PBEsol + Landauer transport predicts that bcc Mo asymmetric Σ75 (3 -4 0)/(2 -11 10) GB, 52.2° misorientation, with interstitial O (MLIP stability rank 119/142 (rank 1 most stable), solute coverage 0.67 atoms/nm²) (remark: the same calculation in r2SCAN missed its lab check on pure metals' clean boundaries) has a change in specific resistance relative to the clean grain boundary of 0.028 fΩ m², a specific resistance (resistance × area) of 0.934 fΩ m², a mean electron reflectance with the (3 -4 0) grain as the incident side of 53.5 %, a mean electron reflectance with the (2 -11 10) grain as the incident side of 52.8 % and an area-normalized Landauer conductance of 0.5693 ×10¹⁵ S/m².